Simulation summary

MgZnSSe(112̄0) surface (space group R3m), 8.0 Å thick film | PBEsol | ionisation energy: 6.07 eV
BaLa₂ZnO₅ (space group I4/mcm), calcium-for-barium substitution, substituted fraction x = 1/4 | PBEsol | ΔE_sub: 0.67 eV
Ag₂CdAlTe₄ (space group C2) | optB88-vdW | density of states N(E) averaged over approximately EF ± 0.4 eV: 0.525 states/eV per atom
BaPt₂As₂ (space group I4/mmm), silicon-for-arsenic substitution, substituted fraction x = 1/10 | r2SCAN | ΔE_sub: -0.09 eV
ZnPSeS₂ (space group C2/m) | HSE06+D3 | a-axis length: 6.113 Å | unit cell dimension b: 10.39 Å | c lattice constant: 7.027 Å | theoretical density: 3.719 g/cm3 | mean nearest-neighbour distance: 2.158 Å | β (conventional cell): 106.6 °
MgPb₄S₂Se₃ (space group Cm), antimony-for-lead substitution (site 4 of 4), substituted fraction x = 1/12 | LDA (remark: doubtful: it includes the strain energy of another functional's geometry) | ΔE_sub: 1.41 eV
Sn₃PtS₄Se₄ (space group P3m1) | LDA | theoretical width of the largest electronic gap close to EF: 0.304 eV | theoretical E_LUMO − E_HOMO: 0.304 eV
Ag₂GaS₃(0 1 0) surface (space group Cc), 6.0 Å thick film | r2SCAN | mean nearest-neighbour distance: 2.306 Å | distance between the top and bottom atomic planes of the slab: 4.555 Å | minimum nearest-neighbour distance: 2.202 Å
HfV₂P(1 0 0) surface (space group Cmcm), 8.3 Å thick film | HSE06 | work function Φ: 3.43 eV
Sc2S3 (space group C2/c), (010) surface, 10.8 Å film | WC (remark: doubtful: it includes the strain energy of another functional's geometry) | surface energy per unit area: 0.51 J m-2
Sc₂RhGa₃ (space group P6₃/mmc) | optB88-vdW | density of states N(E) averaged over approximately EF ± 0.4 eV: 0.661 states/eV per atom
MgV₂HfO₆ (space group R3), antimony-for-hafnium substitution, substituted fraction x = 1/4 | PBE0-1/3 (remark: doubtful) | theoretical width of the largest electronic gap close to EF: 2.714 eV
Ba₂Sr₂Ir₂O₉ (space group P3̄m1) | HSE06 | largest atomic spin magnetic moment: 1.170 Bohr magnetons
V₂WB₆ (space group P6/mmm) | LDA (remark: doubtful: it includes the strain energy of another functional's geometry) | E_form: -0.62 eV/atom
Y₂ScGa₆(101̄0) surface (space group P6/mmm), 12.7 Å thick film | HSE06 (remark: doubtful: it includes the strain energy of another functional's geometry) | surface energy per unit area: 1.11 J m-2
NbRu₅Si₄ (space group P4/mmm) | PBEsol | stiffness matrix element C44: 75.24 GPa | Poisson's ratio (Voigt–Reuss–Hill average): 0.332 | longitudinal sound speed in the polycrystalline material: 6.683 km s⁻¹ | transverse wave speed cT in a polycrystalline solid: 3.355 km s⁻¹ | θD from elastic constants: 477.3 K
ordered Sr₀.₅Ca₀.₅O₂(0 1 0) surface (space group C2/m), 4.7 Å thick film | HISS (remark: doubtful: it includes the strain energy of another functional's geometry) | surface energy per unit area: 0.66 J m-2
CrNi₅Zn₄ (space group P4/mmm) | HSEsol | density of states N(E) averaged over approximately EF ± 0.2 eV: 0.370 states/eV per atom
PdCo₇Si₂Ge₂ (space group Pm), neutral germanium monovacancy (site 2 of 2), 24-atom supercell, referenced to the pure elements | PET-OMat-S (machine-learned potential) | ΔEf: 2.40 eV
Mg₂YNi(0 1 0) surface (space group Cmcm), 9.9 Å thick film | r2SCAN | surface energy per unit area: 0.96 J m-2
ordered MoSe₀.₅Te₁.₅ (space group Cm), freestanding sheet, 1L | r2SCAN+rVV10 | electron effective mass: 0.59 m0
Ca₂RhAl (space group R3m) | r2SCAN | a-axis length: 4.182 Å | c lattice constant: 22.89 Å | theoretical density: 3.019 g/cm3 | mean nearest-neighbour distance: 2.784 Å | minimum nearest-neighbour distance: 2.414 Å
Th3P4-type Pa₃As₄, neutral arsenic monovacancy, 28-atom host supercell, As-rich regime | HSE06 (remark: doubtful: it includes the strain energy of another functional's geometry) | ΔEf: 3.46 eV
TiSn3S7Te (space group P3m1), As substituting for S (site 2 of 7), 1 in 21 | MS-B86bl | density of states N(E) averaged over approximately EF ± 0.4 eV: 0.306 states/eV per atom
B₅N₄P (space group Imm2), oxygen-for-nitrogen substitution (site 2 of 2), substituted fraction x = 1/20 | PBEsol | ΔE_sub: 1.15 eV
KSrBr₃(1 1 0) surface (space group Cmcm), 12.6 Å thick film | r2SCAN | surface energy per unit area: 0.31 J m-2
Ta5W2 (space group R-3m), (0001) surface, 6.5 Å film | PBEsol | surface energy per unit area: 3.56 J m-2
W₃MoS₄Se₂Te₂ (space group P3m1), phosphorus-for-sulfur substitution (site 4 of 4), substituted fraction x = 1/16 | r2SCAN+D3(BJ) | a-axis length: 3.286 Å | c lattice constant: 25.84 Å | mean dopant–neighbour distance over the 3 closest atoms: 2.438 Å | lattice volume change on a per-atom basis: -0.571 %
La₂PtSe(112̄0) surface (space group R3̄m), 12.4 Å thick film | PBEsol | density of states N(E) averaged over approximately EF ± 0.2 eV: 0.637 states/eV per atom
FeIr₂Pt(1 0 0) surface (space group I4̄m2), 5.7 Å thick film | r2SCAN | density of states N(E) averaged over approximately EF ± 0.2 eV: 1.130 states/eV per atom | spin polarization ratio near the Fermi energy: -9.71 % | largest atomic spin magnetic moment: 3.330 Bohr magnetons
K₅AuO₂Te (space group P4/mmm), neutral tellurium on the gold site, 36-atom simulation cell | mTASK | cell spin magnetic moment: 1 Bohr magnetons | largest atomic spin magnetic moment: 0.250 Bohr magnetons
γ′-GaSe (space group R-3m), sheet, 1 layer | HSE12s | electron affinity: 3.46 eV [experimental value: GaSe (phase not stated): electron affinity = 3.35 eV]